DFT results

| crystal | system | theory | remark | average initial-state O 1s core-level binding energy shift relative to the same atoms in the defect-free structure [eV] |
|---|---|---|---|---|
| low-density amorphous structure of InGaZnO4 at 5.24 grams per cubic centimetre | 12 O atoms (those within 4 Å of the defect) at an O vacancy holding one H (charge -1; as H on metal; the missing O was bonded to 2 Ga and 1 Zn; nearest metals Ga at 1.8 Å, Ga at 1.9 Å, Zn at 2.4 Å, Zn at 3.1 Å and Zn at 3.3 Å) | DFT-r2SCAN | not checked against measurements; a learned potential made the glass; metals trap two of the electrons, and in HSE06 such forms are almost never as stable as charge +1; without the cell's charged background, about 0.2 eV higher per unit of positive charge | 0.24 |